Simulation summary

Calculations on a Mn-on-Ru substitution (MnRu) in SrRuNiO6 in P312 (25% Mn doping) with DFT-PBEsol yield a mean density of states in a window of roughly ±0.4 eV centred on E_F of 0.470 states/eV per atom, a spin polarization around the Fermi energy of 39.59 %, a total magnetization of the cell of 6.937 Bohr magnetons and a largest atomic spin magnetic moment of 1.585 Bohr magnetons.
With vdW-DF-cx, we obtain for Cd substituting for Ga in Nb2GaC MAX phase in P63/mmc (1 in 8) a mean density of states in a window of roughly ±0.4 eV centred on E_F of 0.411 states/eV per atom.
Calculations on a Li-on-Pd substitution (LiPd) in B20 PdAl (1/16 substitution) with DFT-HSE06 yield a mean density of states in a window of roughly ±0.4 eV centred on E_F of 0.193 states/eV per atom.
Calculations on an In-on-Si substitution (InSi) in Ca2Pt6Si3 in P31m (1/9 substitution) with DFT-HSE06 yield a mean density of states in a window of roughly ±0.4 eV centred on E_F of 0.296 states/eV per atom.
Calculations on LaPdNi3B in P6/mmm with DFT-HSE06 yield a mean density of states in a window of roughly ±0.4 eV centred on E_F of 0.337 states/eV per atom.
Calculations on a Cd-on-Sn substitution (CdSn) (site 1 of 8) in AuCuSn2 in P3m1 (1/24 substitution) with DFT (LDA) yield a mean density of states in a window of roughly ±0.4 eV centred on E_F of 0.348 states/eV per atom.
Calculations on a Sb-on-Ti substitution (SbTi) in D022 titanium trialuminide (11.1% Sb doping) with r²SCAN+D3(BJ) yield a mean density of states in a window of roughly ±0.4 eV centred on E_F of 0.376 states/eV per atom.
Calculations on As substituting for Se (3-fold site) in Ti4MnSe8 in R-3m (1 in 16) with v2-sregTM yield a mean density of states in a window of roughly ±0.4 eV centred on E_F of 0.472 states/eV per atom, a spin polarization around the Fermi energy of -5.03 %, a total magnetization of the cell of 8.606 Bohr magnetons and a largest atomic spin magnetic moment of 4.084 Bohr magnetons.
Calculations on Ru4Pt in P63/mmc with v2-sregTM yield a mean density of states in a window of roughly ±0.4 eV centred on E_F of 0.952 states/eV per atom.
Calculations on a neutral Ag self-interstitial (Ag_i) in Ag2GeTe3 in Cm (30-atom supercell) with DFT-r2SCAN yield a mean density of states in a window of roughly ±0.4 eV centred on E_F of 0.226 states/eV per atom.
With DFT-HSE06, we obtain for Co6HfZrTiSi6 in Fmm2 a mean density of states in a window of roughly ±0.4 eV centred on E_F of 0.311 states/eV per atom.
With DFT-HSE06, we obtain for Ca3Cu2Zn2Sb4 in P-3m1 a mean density of states in a window of roughly ±0.4 eV centred on E_F of 0.030 states/eV per atom.
Calculations on a neutral Ag vacancy (VAg) in Rb2AgBr3Cl in Amm2 (28-atom supercell) with DFT-HSE06 yield a mean density of states in a window of roughly ±0.4 eV centred on E_F of 0.329 states/eV per atom.
Calculations on a rubidium-for-potassium substitution (14-fold site) in K3Sb2 in C2/c (1 of 18 replaced) with DFT-HSE06 yield a mean density of states in a window of roughly ±0.4 eV centred on E_F of 0.607 states/eV per atom.
Calculations on WAl12 in Im-3 with DFT-PBEsol (remark: doubtful) yield a mean density of states in a window of roughly ±0.4 eV centred on E_F of 0.322 states/eV per atom.
With DFT-PBEsol, we obtain for CrPt6Ga in P4/mmm a mean density of states in a window of roughly ±0.4 eV centred on E_F of 0.916 states/eV per atom, a spin polarization around the Fermi energy of 44.75 % and a largest atomic spin magnetic moment of 2.558 Bohr magnetons.
Calculations on Zr3Ta3Al2C4 in P3m1 with r²SCAN-L yield a mean density of states in a window of roughly ±0.4 eV centred on E_F of 0.322 states/eV per atom.
With optB88-vdW, we obtain for a Zn-on-Pd substitution (ZnPd) (next to 2 Cu, 3 In and 7 Pd) in Pd4CuIn in C2/m (1/24 substitution) a mean density of states in a window of roughly ±0.4 eV centred on E_F of 0.440 states/eV per atom.
Calculations on a neutral Ga-on-Au antisite in LaAu4Ga3 in P4/mmm (32-atom cell) with DFT-HSE06 yield a mean density of states in a window of roughly ±0.4 eV centred on E_F of 0.357 states/eV per atom.
Calculations on LaC8 in P6/mmm with WC yield a mean density of states in a window of roughly ±0.4 eV centred on E_F of 0.196 states/eV per atom.
Calculations on a neutral Cu vacancy (VCu) in TaNb4Cu4Si4 in I4/m (26-atom supercell) with DFT (LDA) yield a mean density of states in a window of roughly ±0.4 eV centred on E_F of 0.368 states/eV per atom.
Calculations on Mn2CoZn in P4mm with DFT-r2SCAN yield a mean density of states in a window of roughly ±0.4 eV centred on E_F of 0.685 states/eV per atom, a spin polarization around the Fermi energy of 27.74 % and a largest atomic spin magnetic moment of 2.985 Bohr magnetons.
Calculations on a Zr-on-La substitution (ZrLa) in MgLaPd2Ga in I-4m2 (1/5 substitution) with DFT-HSE06 yield a mean density of states in a window of roughly ±0.4 eV centred on E_F of 0.452 states/eV per atom.
With DFT-PBEsol, we obtain for an Ag-on-Mn substitution (AgMn) in full-Heusler MnCo2Ge (1/8 substitution) a mean density of states in a window of roughly ±0.4 eV centred on E_F of 0.535 states/eV per atom, a spin polarization around the Fermi energy of 38.16 %, a total magnetization of the cell of 34.18 Bohr magnetons and a largest atomic spin magnetic moment of 2.965 Bohr magnetons.